With harmonic transition-state theory on r²SCAN+rVV10//rev-vdW-DF2, we obtain for the reaction Ni(acac)* → Ni* + acac* on Al/Ni-terminated NiAl(110) precovered with 12.8 Al per nm² (0.94 nm² cell, acac: acetylacetonate) (remark: the same calculation in rev-vdW-DF2 missed its lab check on clean surfaces' barriers; the surface itself rearranges) a log10 of the reverse reaction rate per site in s⁻¹ at unit coverages and 300 °C of 3.2.
Calculations on amorphous AlN with one added Sn atom (charge +1, Fermi level at mid-gap, mean over cells' lowest sites) with DD-PBE0 on r²SCAN geometries (remark: not checked against measurements; a learned potential made the glass; the glass settled further in some cells) yield a dissolution energy with respect to a free Sn atom of -0.67 eV.
Calculations on an O atom (neighbours Zn at 1.95 Å (which has 4 O), In at 2.05 Å (5 O), In at 2.07 Å (5 O)) in amorphous InGaZnO4 with a low mass density of 5.24 g cm⁻³ (defect-free, quenched sample 1, 1 eV broadening, energy scale calibrated to ZnO's measured peak) with r²SCAN with half a core hole (remark: such values missed their lab check; a learned potential made the glass) yield a leading-edge position of the O K-edge XAS at σ_abs = 0.25 Mb of 531.31 eV, an absorption-weighted mean photon energy ⟨E⟩ at the O K edge from 528 to 548 eV of 538.41 eV, an E_peak (O K-edge XAS, peak 1 of 4) of 532.8 eV, an O K-edge absorption peak energy (2nd of 4 peaks) of 535.8 eV, an energy of the 3rd of 4 absorption maxima at the oxygen K edge of 537.4 eV and an oxygen K-edge absorption peak energy (4th of 4 peaks) of 539.0 eV.
With ωB97M-V/C-PCM//B3LYP-D4, we obtain for the aqueous reaction Cl2 + GeH2(SiH3)2 → SiH3Cl + GeH2Cl(SiH3) (undissociated molecules at 1 mol/L in pure water, no explicit solvent) (remark: checked against only a few measurements) a free energy of reaction ΔGr (T = 25 °C) of -323.3 kJ/mol.